CCSD(T)-corrected RPA+rSE//r2SCAN+rVV10 predicts that HCl/α-quartz SiO2(0001), geminal silanol density 9.7 nm⁻² (coverage 0.70 × 10¹⁴ cm⁻², molecular state) (remark: not checked against measurements) has an Ead (negative values indicate attraction to the surface) of -0.20 eV.
CCSD(T)-corrected RPA+rSE//r2SCAN+rVV10 gives TMA adsorbed on Si(100)-(2×1) with one Cl on each dimer atom (coverage 0.85 × 10¹⁴ cm⁻², molecular state) (remark: not checked against measurements; counts from the monomer, though the vapour can be largely dimers; at best metastable, as a reacted form is lower in r2SCAN+rVV10) an Ead (negative values indicate attraction to the surface) of -0.36 eV.